First-principles data

(10-10)-oriented hexagonal Ti4In3 surface [P63/m], 13.8 Å film
functional: PET-OMat-S (machine-learned potential)
E_surf: 1.50 J/m^2

rhombohedral Zn2In3AlO8 [R-3m], Pb_In defect, 1 in 6
functional: r²SCAN+rVV10
remark: doubtful
net spin magnetisation per cell: 0.125 Bohr magnetons
maximum site-projected spin moment: 0.025 Bohr magnetons

monoclinic BaGe6 [P21/m], Cs_Ba defect, 1 in 4
functional: r2SCAN meta-GGA
a-axis length: 4.707 angstrom
b: 12.71 angstrom
cell length c: 5.954 angstrom
average nearest-neighbor distance at the 18-coordinate dopant site: 3.653 angstrom
relative change in mean atomic volume: 1.323 %

MgZn3Ga2P2N8 [P1]
functional: DFT (PBEsol)
m_e*: 0.30 m0